formula	symmetry	case	theory	remark	result
aluminum nitride (AlN)	-	pair made of a Zn-on-Al substitution and the Al vacancy, net spin moment: 3 μB for charge -1, 2 μB for charge -2	HISS	the spin is unsure; the pair isn't bound at some charges	mass-weighted atomic displacement between the relaxed -1 and -2 charge states 1.22 amu^½ Å; maximum ionic displacement between the -1 and -2 charge states 0.14 angstrom
3C-silicon carbide	#216	F-on-C substitution, net spin moment: 0 μB for charge +3, 1 μB for charge +2	HISS	-	mass-weighted atomic displacement between the relaxed +3 and +2 charge states 0.57 amu^½ Å; maximum ionic displacement between the +3 and +2 charge states 0.10 angstrom
InGaZnO4	P2/m	interstitial O next to interstitial O, with its cations ordered, net spin 0 μB at charge 0 and 1 μB at charge -1, in a metastable form at charge 0	HSE06 hybrid DFT	it has rearranged away from the named sites; one charge is never the lowest (negative U); the pair isn't bound at some charges	mass-weighted atomic displacement between the relaxed 0 and -1 charge states 8.06 amu^½ Å; maximum ionic displacement between the 0 and -1 charge states 1.31 angstrom
sapphire (alumina)	-	pair made of a Zn-on-Al substitution and a H interstitial defect, total magnetic moment 0 μB for q = 0 and 1 μB for q = -1, metastable configuration at q = -1	r2SCAN meta-GGA	one charge is never the lowest (negative U)	mass-weighted atomic displacement between the relaxed 0 and -1 charge states 2.71 amu^½ Å; maximum ionic displacement between the 0 and -1 charge states 1.07 angstrom